Computed values

Crystal, Space group, System, Functional, Remark, Result
C1 Si1 Sn1 Ti1, R3m, -, r²SCAN+SOC, -, electronic density of states near the Fermi level (within about 0.2 eV) 0.673 states/eV per atom; maximum site-projected spin moment 1.181 Bohr magnetons; largest magnitude of the atomic orbital moment μL 0.021 Bohr magnetons
cesium gold cadmium iodide Cs2AuCdI, P4/nmm, at 8 GPa, PBEsol+D3, -, electronic density of states near the Fermi level (within about 0.2 eV) 0.194 states/eV per atom
Nb3Ta2Mo2 intermetallic, R-3m, on the lattice of Nb3W2Mo2, DFT-PBEsol, -, electronic density of states near the Fermi level (within about 0.2 eV) 0.855 states/eV per atom
magnesium indium nitride Mg2InN, P63/mmc, -, rMS-RPBEl, -, electronic density of states near the Fermi level (within about 0.2 eV) 0.272 states/eV per atom
Pt2Al intermetallic, I4/mmm, -, DFT (LDA), -, electronic density of states near the Fermi level (within about 0.2 eV) 0.362 states/eV per atom; average electron speed at the Fermi level 8.538 10⁵ m/s
BaAuSn, P-6m2, -, DFT-PBEsol, doubtful: it relaxed to a cell whose proportions differ from the given one's by over 8%, electronic density of states near the Fermi level (within about 0.2 eV) 0.514 states/eV per atom; average electron speed at the Fermi level 4.805 10⁵ m/s; isotropic shear modulus μ (Hill approximation) 19.06 GPa; aggregate Young's modulus Y (VRH) 49.62 GPa; C11 99.40 GPa; C12 46.57 GPa
Hf5W intermetallic, P4/mmm, -, GAM, -, electronic density of states near the Fermi level (within about 0.2 eV) 1.516 states/eV per atom; isotropic shear modulus μ (Hill approximation) 54.57 GPa; aggregate Young's modulus Y (VRH) 142.3 GPa; C11 192.1 GPa; C12 78.62 GPa; C13 104.6 GPa
erbium iron silicide ErFe2Si2, I4/mmm, -, DFT-HSE06, doubtful, electronic density of states near the Fermi level (within about 0.2 eV) 0.218 states/eV per atom
Ta3Ge4Si2, C222, -, AM05, -, electronic density of states near the Fermi level (within about 0.2 eV) 0.354 states/eV per atom
Pd4AuIn intermetallic, C2/m, at 3 GPa, TM, -, electronic density of states near the Fermi level (within about 0.2 eV) 0.455 states/eV per atom
MgPd4Zn2Ga, P4/mmm, -, optPBE-vdW, -, electronic density of states near the Fermi level (within about 0.2 eV) 0.297 states/eV per atom
Se1 Te1 W1, C2/m, -3% biaxial strain in the (100) plane, SCAN, -, electronic density of states near the Fermi level (within about 0.2 eV) 0.260 states/eV per atom